Computed values

With DFT (r2SCAN), we obtain for Sr2AgAu6Ge (space group C2/m) a perceptual lightness L* of 84, an a* coordinate in CIELAB color space of 1, a yellowness (b*) of 3 and a C* (CIELAB color) of 3. Calculations on PdGeSe (space group Pca21) with DFT (r2SCAN) yield a perceptual lightness L* of 80, an a* coordinate in CIELAB color space of 0.00, a yellowness (b*) of 2 and a C* (CIELAB color) of 2. Calculations on LaCu6Zn6 (space group Immm) with DFT (r2SCAN) yield a perceptual lightness L* of 86, an a* coordinate in CIELAB color space of 1, a yellowness (b*) of 5 and a C* (CIELAB color) of 6. With DFT (r2SCAN), we obtain for Hf4FeCo3 (space group I4/mmm) a perceptual lightness L* of 74, an a* coordinate in CIELAB color space of -2, a yellowness (b*) of -3 and a C* (CIELAB color) of 4. Calculations on Nb3Ni3Rh2 (space group Pmmm) with DFT (r2SCAN) yield a perceptual lightness L* of 84, an a* coordinate in CIELAB color space of -1, a yellowness (b*) of 1 and a C* (CIELAB color) of 1. With DFT (r2SCAN), we obtain for SrCuAuSi2 (space group I-4m2) a perceptual lightness L* of 69, an a* coordinate in CIELAB color space of 3, a yellowness (b*) of -1 and a C* (CIELAB color) of 3. With DFT (r2SCAN), we obtain for Hf6AuAl2 (space group P-62m) a perceptual lightness L* of 79, an a* coordinate in CIELAB color space of -1, a yellowness (b*) of -1 and a C* (CIELAB color) of 2. With DFT (r2SCAN), we obtain for Y2Rh2In (space group C2/c) a perceptual lightness L* of 76, an a* coordinate in CIELAB color space of 1, a yellowness (b*) of -1 and a C* (CIELAB color) of 1. Calculations on TiSnSe3 (space group P2_1/m) with r2SCAN+rVV10 yield a perceptual lightness L* of 65, an a* coordinate in CIELAB color space of 0.00, a yellowness (b*) of -5 and a C* (CIELAB color) of 5. Calculations on YNi4Ag (space group F-43m) with DFT (r2SCAN) yield a perceptual lightness L* of 84, an a* coordinate in CIELAB color space of -2, a yellowness (b*) of 11 and a C* (CIELAB color) of 11. Calculations on Ca4RhAu3 (space group R-3m) with DFT (r2SCAN) yield a perceptual lightness L* of 87, an a* coordinate in CIELAB color space of -2, a yellowness (b*) of 8 and a C* (CIELAB color) of 8. Calculations on LaMn2C2 (space group I4/mmm) with DFT (r2SCAN) yield a perceptual lightness L* of 74, an a* coordinate in CIELAB color space of 3, a yellowness (b*) of 11 and a C* (CIELAB color) of 11. With r2SCAN+rVV10, we obtain for Y8Ge3PTe4 (space group R-3m) a perceptual lightness L* of 66, an a* coordinate in CIELAB color space of 2, a yellowness (b*) of 4 and a C* (CIELAB color) of 4. Calculations on Sc6AgGa5 (space group Cmmm) with DFT (r2SCAN) yield a perceptual lightness L* of 79, an a* coordinate in CIELAB color space of 1, a yellowness (b*) of 3 and a C* (CIELAB color) of 3. With DFT (r2SCAN), we obtain for La3RhPt (space group P2_1/m) a perceptual lightness L* of 76, an a* coordinate in CIELAB color space of 1, a yellowness (b*) of 6 and a C* (CIELAB color) of 6. With DFT (r2SCAN), we obtain for Y4Pd5Pt (space group C2/m) a perceptual lightness L* of 74, an a* coordinate in CIELAB color space of 3, a yellowness (b*) of 1 and a C* (CIELAB color) of 4.